Computed values

intermetallic V<sub>5</sub>W<sub>3</sub> (Cmmm, no. 65) by r²SCAN (remark: metallic, and in good metals electrons carry most of the heat) => electronic thermal conductivity by Wiedemann Franz at 300 K 47 W/(m K), bulk over shear modulus 3.58, longitudinal sound speed 5.28 km/s, transverse sound speed 2.38 km/s, mean sound speed 2.69 km/s, Debye temperature 330 K, minimum lattice thermal conductivity 0.95 W/(m K)
MgVO2 (R-3m) by r2SCAN+U => shear modulus 121 GPa, Young's modulus 294 GPa, Poisson ratio 0.22, density 4.61 g/cm³, hydrostatic bulk modulus 175 GPa, universal anisotropy index 0.15
manganese(II) selenite (MnSeO<sub>3</sub>) (P2<sub>1</sub>/c, no. 14) by r2SCAN+U => magnetic moment 0.00 μB per atom
SrCu6Al (Immm) by r²SCAN => states at the Fermi level per eV per atom of its element (Sr 4d) 0.48, states at the Fermi level per eV per atom of its element (Cu 3d) 0.10, states at the Fermi level per eV per atom of its element (Al 3p) 0.62
tungsten silicide (W<sub>2</sub>Si) (I4/mcm, no. 140) by r²SCAN => states at Fermi level with spin-orbit coupling 0.56 per eV per atom, cohesive energy with spin-orbit coupling 6.73 eV/atom
calcium magnesium phosphide (CaMgP) (I4/mmm, no. 139) by r²SCAN => mean Bader charge (Ca) 1.37 e, mean Bader charge (Mg) 1.50 e, mean Bader charge (P) -2.35 e
CaRhTeO<sub>6</sub> (P-31c, no. 163) by r²SCAN => nearest neighbours (Te–O) 1.94 Å, nearest neighbours (Rh–O) 1.99 Å, nearest neighbours (Ca–O) 2.38 Å
Ag<sub>2</sub>SbO<sub>4</sub> (P4<sub>1</sub>22, no. 91) by r²SCAN => electron mass (in the ab plane) 25 m_e, electron mass (along c) 4.7 m_e
intermetallic Cu<sub>5</sub>AgZn<sub>6</sub> (Cmmm, no. 65) by r²SCAN => shear modulus 33.5 GPa, Young's modulus 92.5 GPa, Poisson ratio 0.38, density 8.71 g/cm³, hydrostatic bulk modulus 128 GPa, universal anisotropy index 14
NiCu4Au (C2/m) by r²SCAN => reflectance (450 nm) 58 %, reflectance (550 nm) 65 %, reflectance (633 nm) 67 %, reflectance (650 nm) 68 %
intermetallic BaMg<sub>3</sub>Ga<sub>2</sub> (Immm, no. 71) by r²SCAN => mean Bader charge (Ba) 1.11 e, mean Bader charge (Mg) 1.37 e, mean Bader charge (Ga) -2.61 e
KZnNpO5 (C2/c) by r²SCAN => formation energy -2.30 eV per atom
titanium manganese iron boride (Ti<sub>2</sub>Mn<sub>5</sub>FeB<sub>2</sub>) (P4/mbm, no. 127) by r²SCAN => volume 11.8 Å³ per atom
Ba2InGa (Amm2) by r²SCAN => permittivity at 633 nm (ε1) 0.31, permittivity at 633 nm (ε2) 13
radium actinium manganese oxide (RaAc<sub>2</sub>Mn<sub>2</sub>O<sub>7</sub>) (I4/mmm, no. 139) by r2SCAN+U => states at Fermi level with spin-orbit coupling 0.08 per eV per atom
C9H11NO5 (P21) by r2SCAN+rVV10 => mean Bader basin volume (C) 6.9 Å³, mean Bader basin volume (H) 6.2 Å³, mean Bader basin volume (O) 15.5 Å³, mean Bader basin volume (N) 10.8 Å³
TaWCr4 (F-43m) by r²SCAN => magnetisation 0.084 T, spin polarisation at Fermi level 14 %
Mn2Pd2Au (C2/m) by r²SCAN => plasma frequency 4.12 eV, rms Fermi velocity 5.67 ×10⁵ m/s, resistivity times mean free path 17.4 ×10⁻¹⁶ Ω m², lowest plasma frequency 3.23 eV, highest plasma frequency 5.10 eV, resistivity times mean free path along best axis 11.7 ×10⁻¹⁶ Ω m²
potassium magnesium tin germanide (K<sub>4</sub>Mg<sub>2</sub>SnGe) (Amm2, no. 38) by r2SCAN with spin–orbit coupling => valence spin splitting 0.00 meV, valence spin splitting coefficient α 0.11 eV Å, conduction spin splitting 0.00 meV, conduction spin splitting coefficient α 0.37 eV Å
intermetallic Au<sub>3</sub>Cd<sub>5</sub> (I4/mcm, no. 140) by r²SCAN (remark: metallic, and in good metals electrons carry most of the heat) => bulk over shear modulus 3.40, longitudinal sound speed 3.18 km/s, transverse sound speed 1.46 km/s, mean sound speed 1.65 km/s, Debye temperature 181 K, minimum lattice thermal conductivity 0.46 W/(m K)
sodium copper neptunium selenide (Na<sub>2</sub>Cu<sub>2</sub>NpSe<sub>4</sub>) (C2/m, no. 12) by r²SCAN => formation energy -1.13 eV per atom
LaNi<sub>2</sub>AsN (Cmcm, no. 63) by r²SCAN => field gradient Vzz (La) 15.7 ×10²¹ V/m², field gradient's asymmetry (La) 0.67, quadrupole coupling size (La) 78.1 MHz, highest NQR line (La) 15.9 MHz, field gradient Vzz (Ni) -4.16 ×10²¹ V/m², field gradient's asymmetry (Ni) 0.75
zinc cobalt iron oxide (Zn<sub>3</sub>CoFe<sub>8</sub>O<sub>16</sub>) (P-4m2, no. 115) by r2SCAN+U => gap slope with pressure -17.9 meV/GPa, computed gap slope with log volume 3.30 eV, log moment slope with log volume 0.06, hydrostatic bulk modulus 184 GPa
tantalum niobium carbide (TaNb<sub>4</sub>C<sub>4</sub>) (I4/m, no. 87) by r²SCAN => states at the Fermi level per eV per atom of its element (Ta 5d) 0.60, states at the Fermi level per eV per atom of its element (Nb 4d) 0.46, states at the Fermi level per eV per atom of its element (C 2p) 0.13
erbium iron carbide (Er<sub>2</sub>FeC<sub>4</sub>) (Ibam, no. 72) by r²SCAN => elastic constant (C44) 58.0 GPa, elastic constant (C55) 77.9 GPa, elastic constant (C66) 46.3 GPa
intermetallic Y<sub>2</sub>Rh<sub>2</sub>Al (C2/c, no. 15) by r²SCAN => formation energy -0.93 eV per atom
AuSe<sub>2</sub>Br<sub>6</sub> (P-1, no. 2) by r2SCAN+rVV10 => electron mass (at 9° from c) 0.39 m_e, electron mass (at 27° from [110]) 1.8 m_e, electron mass (at 23° from [1−10]) 5.5 m_e
manganese selenide (Mn<sub>5</sub>Se<sub>8</sub>) (P-3m1, no. 164) by HSE06 => computed band gap 0.00 eV
Li4MnNb2WO12 (P1) by r2SCAN+U => magnetic moment 0.00 μB per atom
rubidium silver fluoride (RbAgF<sub>3</sub>) (I4/mcm, no. 140) by r²SCAN => mean Bader basin volume (Rb) 24.9 Å³, mean Bader basin volume (Ag) 14.2 Å³, mean Bader basin volume (F) 14.5 Å³
Tl<sub>3</sub>TeO<sub>3</sub>F<sub>3</sub> (R3m, no. 160) by r²SCAN => volume 19.4 Å³ per atom
Fe5Al (C2/m) by r²SCAN => density 7.05 g/cm³